{"formula": "PbGe4S2Te3", "sg": "Cm", "xc": "SevenNet-l3i5 (machine-learned potential)", "GH [GPa]": 10.95, "Young's modulus (Voigt–Reuss–Hill average) [GPa]": 29.05, "Voigt-Reuss-Hill Poisson ratio ν_VRH": 0.326, "isotropic aggregate VP [km/s]": 2.710, "isotropic aggregate VS [km/s]": 1.377, "ΘD (elastic) [K]": 152.8}
{"formula": "ZrVMo₂N₄", "sg": "P3m1", "xc": "PET-MAD-S 1.6 (machine-learned potential)", "remark": "without LO-TO splitting", "highest optical phonon frequency at Γ [cm-1]": 570}
{"formula": "W₂MoO₆", "sg": "P3̄1m", "xc": "revTPSS", "remark": "doubtful: it includes the strain energy of another functional's geometry", "ΔEf [eV/atom]": -1.69}
{"formula": "Fe₃Sn₂", "sg": "R3̄m", "case": "at 3 GPa", "xc": "DFT (PBEsol)", "lattice constant a [angstrom]": 5.212, "cell parameter along the c axis [angstrom]": 19.22, "crystal density [g/cm^3]": 8.922, "mean nearest-neighbor separation [angstrom]": 2.550, "minimum first-shell coordination distance d_min of Fe [angstrom]": 2.493, "maximum first-shell Fe–neighbour separation r_max [angstrom]": 2.730, "observed": "Fe3Sn2 (rhombohedral, R-3m) at ambient pressure: a = 5.344, c = 19.845 Å"}
{"formula": "anticotunnite lithium oxide", "case": "-1.5% biaxial strain in the (100) plane", "xc": "AM05", "remark": "doubtful", "hole effective mass (harmonic mean over directions) [m0]": 1.488}
{"formula": "AgPt", "sg": "P4/mmm", "xc": "DFT-LDA", "remark": "doubtful", "mean Fermi speed [10⁵ m/s]": 5.343}
{"formula": "Zr₂Mo₃WO₁₆", "sg": "P1", "case": "-1% biaxial strain in the (001) plane", "xc": "r2SCAN meta-GGA", "maximum first-shell W–neighbour separation r_max [angstrom]": 2.041, "strain perpendicular to the (001) plane [%]": 0.734}
{"formula": "Mn6ZnSnN2", "sg": "P4/mmm", "xc": "DFT-LDA", "net magnetic moment μ [Bohr magnetons per atom]": 0.55}